Q: What does AM05 give for rhombohedral KNbO3 [R3m]?
A: The computed band gap is 2.28 eV.

Q: What does LDA (VWN) give for InScS2 [#194]?
A: The computed band gap is 0.41 eV.

Task: estimate the TASK result for SnGe5S2Te4 [#8] (-1% uniaxial strain along [100]).
Answer: computed band gap 0.82 eV

Task: estimate the HSE06+D3(BJ) result for ZrHfS2Te2 [#8] (+2% biaxial strain in the (100) plane, other dimensions held).
Answer: computed band gap 0.39 eV

Task: estimate the r2SCAN+D3(BJ) result for ZnMgO2 [#123] (-1.5% uniaxial strain along [110]).
Answer: computed band gap 2.35 eV
When Mg0.5Zn0.5O (alloy) is measured, the band gap is 4.5 eV (film, metastable solid solution).

Q: What does RS-DDH give for SnInAlSrO6 [#146] (+2% biaxial strain in the (11-20) plane, other dimensions held)?
A: The computed band gap is 5.49 eV.

Task: estimate the DFT-PBEsol result for Al2InP2Sb [#156] (on the lattice of GaAl2P2Sb).
Answer: computed band gap 0.00 eV

Task: estimate the LDA+U result for MgHg3TeSe3 [Cm].
Answer: computed band gap 0.00 eV

Q: What does r2SCAN+SOC give for In2PBi [#122] (remark: doubtful: so small a gap may close between the k-points)?
A: The computed band gap is 0.05 eV.

Task: estimate the DFT-HSE06 result for tetragonal zircon bismuth vanadium tetraoxide (+1.6% uniaxial strain along [100]).
Answer: computed band gap 3.95 eV

Task: estimate the DFT-PBEsol result for WMo2S5Se [P3m1].
Answer: computed band gap 0.52 eV

Task: estimate the HISS+SOC result for Zn2Hg2CdS5 [#160].
Answer: computed band gap 1.94 eV